1. zincblende InAs (F$\bar{4}$3m), indium-site tin, charge +1, no free-carrier scattering, 1e20 defects/cm³: r2SCAN + T-matrix and Boltzmann transport (remark: this method missed its lab check on dopants that give free carriers; the defect's scattering is probably a little low; the host's gap nearly or wholly closes in this functional) lattice thermal conductivity at 300 K (with only the defect's force-constant change) 22.0 W/(m K)
2. rutile SnO$_{2}$ (P4$_{2}$/mnm), tin-site iron, charge +1, spin 3/2, about D2h symmetry, nucleus: Sn with 6 O at 2.05 to 2.15 Å, 3.72 Å from the atom with the most spin, mean of 4 alike: HSE06 hybrid DFT (remark: the ground state is unsure; the isotropic part lacks core polarization) principal ¹¹⁹Sn hyperfine value (smallest in size) -30.5 MHz, principal ¹¹⁹Sn hyperfine value (middle in size) -30.9 MHz, principal ¹¹⁹Sn hyperfine value (largest in size) -33.1 MHz
3. HfBr$_{4}$ adsorbed on the Si-terminated HfSi(210) surface (b < c < a): r2SCAN+rVV10//rev-vdW-DF2 (remark: the same calculation in rev-vdW-DF2 missed its lab check) adsorption energy (negative if bound) -2.97 eV, formation energy (against Hf(s), HBr(g) and H2(g)) -8.83 eV
4. polar Pca2₁ Hf$_{0.5}$Zr$_{0.5}$O$_{2}$ containing Mn on 3.12% of cation sites together with compensating O-site vacancies on 1.56% of O sites, stress-free, one quasi-random Zr16Hf15MnO63 cell, lowest unconstrained path found for polarization reversal in 32 formula units: r2SCAN+rVV10 volume per cation site (at the transition state) 33.47 Å³, calculated band gap (at the transition state) 2.5 eV